DFT results

## TiN(111) terminated by a full O overlayer where the next N plane would sit, with one H per three O, reaction O-H* + HfCp(OMe)3 → O-Hf(C5H5)(OMe)2* + MeOH (with further changes of bonds; HfCp(OMe)3 = (cyclopentadienyl)trimethoxohafnium), 0.93 nm² cell
r²SCAN+rVV10 results
remark: other bonds change too
d_Hf-O (new bond, product state): 2.35 Å

## NH3 adsorbed on hydroxylated α-Al2O3(1-102), with 4.1 terminal OH and 4.1 bridging OH per nm², coverage 0.82 per nm², intact
r²SCAN+rVV10 results
q_ads (Bader, net): 0.00 e
vacuum level shift upon adsorption: -0.39 eV

## Si2ON2 (Cmc21), Re on Si's site
DFT-HSE06 results
remark: a charge may not be stable; the carriers may be the host's own
lowest stable charge state: -4 e

## 2H-WSe2, rhenium incorporated on the tungsten sublattice
DD-RSH-CAM results
PL FWHM (300 K, hole capture, initial charge 0): 0.28 eV

## tetragonal (P42/nmc) Hf0.5Zr0.5O2 with La on 6.25% of the cation sites and compensating vacancies on 1.56% of the O sites, clamped to the polar phase's (001) plane at -1% biaxial strain, in its own lowest orientation, one quasi-random Hf15Zr15La2O63 cell
r²SCAN+rVV10 results
mean La charge state from Bader partitioning, positive for electron loss: 2.14 e
mean Hf charge state from Bader partitioning, positive for electron loss: 2.73 e
mean Zr charge state from Bader partitioning, positive for electron loss: 2.69 e
mean O charge state from Bader partitioning, positive for electron loss: -1.36 e

## wurtzite Al0.67Sc0.33N alloyed with B at 16.7% of the cation sites, (0001) film at -2% biaxial strain, one quasi-random Al24Sc16B8N48 cell
DFT-PBEsol results
remark: not checked against measurements
longitudinal bulk acoustic wave velocity along the c axis, open circuit: 8.50 km/s

## reduced-density amorphous InGaZnO4 (ρ = 5.53 g cm⁻³), O atom (bonded to 1 Ga and 2 Zn; to 1 In, 1 Ga and 2 Zn without the defect; 3.33 Å from the defect) at interstitial H (charge -1; as H on metal; nearest metals In at 1.7 Å, Zn at 2.7 Å, In at 2.7 Å, Zn at 3.9 Å and Ga at 3.9 Å)
LAK on r²SCAN geometries results
remark: such values missed their lab check; a learned potential made the glass; usually not the lowest form at this charge; includes a lasting rearrangement of the glass
¹⁷O C_Q: 2.58 MHz

## gaseous Ni(CO)3(CNMe), name: tricarbonyl(methyl isocyanide)nickel
ωB97X-D3(BJ) results
shortest distance from the central nickel atom to a ligand carbon atom: 1.825 Å
longest centre–ligand distance r_max(Ni–C): 1.900 Å
narrowest C–Ni–C angle: 108 °
largest ∠C–Ni–C: 110 °

## Si(100)-(2×1), with one OH and one H on each dimer, and every OH on the same side of the row, band of the symmetric C-H stretch of CH2 bonded to C and N (the higher in wavenumber of 2 such; one mode per cell) at the reacting site after the step O-H* + Hf(NEtMe)4 → O-Hf(NEtMe)3* + HNEtMe, 1.2 nm² cell
rev-vdW-DF2 results
remark: the product may have lower forms
harmonic frequency: 2876 cm^-1

## the aqueous cleavage of the Ti-N bond of Ti(OOH)(OH)2-NHTi(OH)3 (a cluster model of titanium nitride in peroxide) by F⁻, 3 further explicit waters, etchant at 1 mol/L, a path on which the metal first binds the new group
ωB97M-V/SMD//B3LYP-D4 results
remark: this method missed its lab check; includes the metal's uptake of water; the metal may hold too few waters; forms with a further bridge, which can be much lower, were left out
electronic energy of the reactant complex relative to the isolated reactants: -91.5 kJ/mol
electronic energy ΔE of the first TS (formation of the titanium-fluorine bond) with the isolated reactants as zero: -71.7 kJ/mol
ΔEel of the intermediate vs. separated reactants (scissile bond intact, new non-aqua ligand on the metal): -116.8 kJ/mol
relative electronic energy of TS2 (Ti-N scission, separated reactants as zero): -75.5 kJ/mol
electronic energy ΔE of the product complex referenced to the free reactants: -146.8 kJ/mol

## amorphous In-Ga-Zn-O (In:Ga:Zn = 1:1:2), Zn atom (neighbours O at 1.92, 1.97, 2.05 and 2.05 Å; H at 1.70 Å; nearest metal In at 2.91 Å; 1.7 Å from the defect) at interstitial H (charge 0; as H on metal; nearest metals Zn at 1.7 Å, Ga at 2.0 Å, Zn at 2.3 Å, Ga at 2.5 Å and Ga at 3.4 Å)
LAK on r²SCAN geometries results
remark: a learned potential made the glass; the structure isn't a minimum in HSE06; this form is never the stable one in HSE06
spin-up minus spin-down s-electron count in the atomic PAW sphere: -0.011 electrons
p-orbital spin population in the atom's PAW sphere: -0.007 electrons
d-projected spin population within the atomic PAW sphere: 0.088 electrons

## diffusion of subsurface C toward the Ru(0001) surface, 1.7 C atoms/nm², from its most stable site up to 2.15 Å deep to that on the surface
RPBE on rescaled rev-vdW-DF2 geometries results
overall activation barrier Ea (not ZPE-corrected): 0.35 eV